Simulation summary

Task: estimate the r2SCAN+rVV10 result for the reaction Si-O + H2 → Si-H + H-O of one molecule with one Si-O bond in low-density amorphous SiO2 (at one 1.63 Å bond picked for a low transition state, with the attacked Si bonded to 4 O, and the leaving O to 2 Si at an angle of 125° to the bond, at the transition state) (remark: the glass is a bond-switching model).
Answer: attacked-Si Bader charge 3.21 e, Bader charge of the leaving oxygen -1.53 e, net Bader charge on the reacting molecule's attacking H -0.56 e and Bader charge q(H) of the transferred atom 0.52 e

Q: What does rev-vdW-DF2//r2SCAN+rVV10 give for GaN(10-10), with one NH2 on each top Ga and one H on each top N, after adsorbing 8.1 HF per nm² (0.99 nm² cell)?
A: The surface-modification-induced change in vacuum level relative to the electrostatic potential at the slab center is -0.83 eV.